Computed values

Q: What does MACE-MPA-0 (machine-learned potential) give for B2 FeCo (Pm-3m)?
A: The modulus of rigidity (Hill average) is 111.7 GPa, the Hill-averaged Young's modulus is 285.1 GPa, the enthalpy of mixing ΔH_mix with respect to pure Im-3m iron and Im-3m cobalt is -106.1 meV per atom, the Poisson's ratio from the Hill-averaged bulk and shear moduli is 0.276, the polycrystalline longitudinal elastic wave velocity v_l is 6.648 km/s and the polycrystalline shear wave velocity is 3.697 km/s.

Task: estimate the DFT-PBEsol result for a neutral Nb vacancy (6-fold site) in Ta3Nb2VN6 (P3) (36-atom cell, from the pure elements) (remark: doubtful: it includes the strain energy of another functional's geometry).
Answer: ΔE_f 5.10 eV

Q: What does DFT-PBE give for the (010) surface of Nb2Se3 (P2_1/m) (5.2 Å film)?
A: The ionisation energy is 4.71 eV.

Task: estimate the DFT (LDA) result for a film, in (100) orientation, of WMoSi4 (about 8 Å thick ({001} on the underlying tetragonal axes)).
Answer: mean density of states in a window of roughly ±0.2 eV centred on E_F 0.575 states/eV per atom

Task: estimate the MACE-MPA-0 (machine-learned potential) result for aluminum-site germanium (Ge_{Al}) (site 5 of 6) in Al6As4PSb (Cm) (1 in 12).
Answer: substitution energy E_sub 1.02 eV

Q: What does revPBE give for ScGa2AlO6 (R3)?
A: The calculated largest eigenvalue gap in the neighborhood of the Fermi level is 3.931 eV and the calculated highest occupied to lowest unoccupied eigenvalue gap is 3.931 eV.

Q: What does SCAN give for the (010) surface of In2GaAsSb2 (Imm2) (20.2 Å film) (remark: doubtful: it includes the strain energy of another functional's geometry)?
A: The specific surface energy is 0.49 J/m^2.

Task: estimate the DFT-PBEsol result for gallium-site germanium (Ge_{Ga}) in Cd2GaTaP4 (Pmm2) (1 in 4) (remark: doubtful: the moment doesn't fit the electron count, so bands are partly filled on this k-mesh).
Answer: total magnetic moment per cell 0.830 Bohr magnetons and maximum local spin moment 0.112 Bohr magnetons

Task: estimate the GFN1-xTB (tight binding) result for phosphorus-site germanium (Ge_{P}) in B2NP (P3m1) (25% Ge).
Answer: calculated highest occupied to lowest unoccupied eigenvalue gap 0.000 eV

Task: estimate the DFT-PBEsol result for zinc-site aluminum (Al_{Zn}) (site 2 of 2) in Zn2GeSiN4 (Pc) (12.5% Al).
Answer: lattice constant a 5.131 Å, lattice parameter b 5.366 Å, lattice parameter c 8.133 Å, average distance from the dopant site to its 4 nearest neighbors 1.929 Å and change in average atomic volume 0.813 %

Task: estimate the DFT-PBE result for IrNiSi2 (Pmc2_1).
Answer: bulk modulus B 186 GPa

Q: What does DFT-PBE give for the (010) surface of FeSbS (P21/c) (11.7 Å film) (remark: doubtful: it includes the strain energy of another functional's geometry)?
A: The specific surface energy is 0.94 J/m^2.

Task: estimate the DFT-PBE result for aluminum-site silicon (Si_{Al}) (site 1 of 3) in InAl3N4 (P3m1) (8.33% Si).
Answer: lattice constant a 3.213 Å, lattice parameter c 10.66 Å, average distance from the dopant site to its 4 nearest neighbors 1.817 Å and change in average atomic volume 0.105 %

Task: estimate the MACE-MPA-0 (machine-learned potential) result for nitrogen-site carbon (C_{N}) in γ-germanium nitride (1 in 16).
Answer: substitution energy E_sub 2.25 eV

Q: What does revPBE give for InGaAl2O6 (Cm)?
A: The CBM effective mass is 0.28 m0.

Task: estimate the DFT-PBE result for the (110) surface of zinc-blende SiGe (9.9 Å film, hydrogen-capped).
Answer: film thickness t between the outermost non-hydrogen atom centers 7.846 Å and smallest separation between two non-hydrogen atoms 2.403 Å